DFT results

1. Cs2Ni2Cl3I3 (space group Cm), spins alternating (001) planes: HSE03 computed smallest direct gap 2.851 eV, maximum local spin moment 1.591 μB
2. lead niobium oxide PbNbO3 (space group Pm-3m, #221), under biaxial strain of -2.4% in the (001) plane: PBEsol V/N 12.8 Å^3/atom
3. Hf2SnGeO8 (space group Cmmm, #65): PBEsol harmonic mean of the directional hole effective masses 1.721 m₀, G_Hill 106.1 GPa, modulus of elasticity (Hill average) 273.7 GPa, VRH Poisson's ratio 0.290, polycrystalline longitudinal sound velocity 6.661 km/s
4. CrNbCN (space group R3m, #160): PET-OMat-S (machine-learned potential) lowest optical phonon frequency at Γ (imaginary shown as negative) 164.2 cm⁻¹
5. PbHgSeTe (space group R3m): PBE (remark: doubtful: it includes the strain energy of another functional's geometry) E_form -0.22 eV per atom
6. cobalt palladium bismuth arsenide CoPdBiAs (space group Pmm2, #25): r2SCAN computed bandgap energy 0.00 eV
7. ZnCo2Ge (space group Fm-3m), on the lattice of FeCo2Ge: r2SCAN density of electronic states g(E) within roughly 0.2 eV on either side of the Fermi level 0.497 states/eV per atom, average Fermi velocity 5.135 10⁵ m/s, spin polarisation in the vicinity of the Fermi level 24.98 %, maximum local spin moment 0.571 μB
8. cubic cobalt monogermanide: PET-OMat-S (machine-learned potential) V/N 12.5 Å^3/atom
9. cobalt nickel silicide CoNi2Si6 (space group I4/mmm, #139), strained +2.25% in shear between [001] and [100]: PBE computed bandgap energy 0.00 eV
10. SbAlP2 (space group Cm): PET-MAD-S 1.6 (machine-learned potential) (remark: without LO-TO splitting) top zone-centre optical mode 457 cm⁻¹
11. TiCoNiSi6 (space group P3m1), -1% uniaxial strain along [11-20]: PBE density of electronic states g(E) within roughly 0.2 eV on either side of the Fermi level 0.267 states/eV per atom, energy relative to the unstrained structure 0.566 meV atom⁻¹, uniaxial stress (tension positive) -1.385 GPa
12. ordered Si0.5Ge0.5 (space group P21/m, #11): r2SCAN effective mass of electrons 0.26 m₀
13. Mn2PBr (space group Cm), +2% uniaxial strain along [100], other dimensions held: PBEsol magnetic moment 0.00 μ_B/atom
14. magnesium dioxide (MgO2) (space group R-3m, #166): PBE V/N 10.4 Å^3/atom
15. ordered InP0.8Sb0.2 (space group R3m, #160), under biaxial strain of +1% in the (11-20) plane: GFN1-xTB (tight binding) V/N 28.1 Å^3/atom
16. MgZn3S4 (space group Pm): MACE-MPA-0 (machine-learned potential) V/N 21.0 Å^3/atom